DFT results

Crystal  Symmetry  Case  Theory  Remark  Result
anatase TiO2  I41/amd  Y on Ti's site next to interstitial H, charge +1, spin 1/2, about Cs symmetry, nucleus: Ti with 6 O at 1.83 to 2.13 Å, 2.13 Å from the atom with the most spin  PBEsol on HSE06 geometries  a lower, rearranged state exists  ⁴⁷Ti isotropic hyperfine coupling constant 2.33 MHz; A_dip(⁴⁷Ti) (A∥ = A_iso + 2A_dip) -0.09 MHz; ⁴⁷Ti quadrupolar coupling constant 26.3 MHz; N↑ − N↓ in the atom's Voronoi cell -0.018 electrons
carbon (C)  Fd3̄m  Ti_C center, charge +1, spin 1/2, about C1 symmetry, nucleus: Ti with 12 C at 1.81 to 2.61 Å, part of the defect and with the most spin  HSE06  transition-metal guests' couplings missed their lab check; much of the isotropic part may be the PAW potential's error; the orbital term is left out, and may be large  ⁴⁷Ti isotropic hyperfine coupling constant 2.64 MHz